Formula	Symmetry	Case	Functional	Result
Fe7Co	#139	Ni-for-Fe substitution (site 1 of 3), 1/28 substitution	GGA-PBEsol	substitutional energy 0.20 eV
Mg4GaSn(101) slab	#123	7.6 Å thin film	r²SCAN+D3(BJ)-ATM	average DOS within approximately ±0.2 eV of the Fermi level 0.527 states/eV per atom